First-principles data

A Ga atom (bonded to 5 O at 1.83 to 2.00 Å) in amorphous In-Ga-Zn-O (In:Ga:Zn = 1:3:2) (quenched sample no. 3, free of defects) was studied in r²SCAN with semicore states (remark: such values missed their lab check; a learned potential made the glass), where its quadrupole coupling C_Q of ⁷¹Ga equals -12.0 MHz.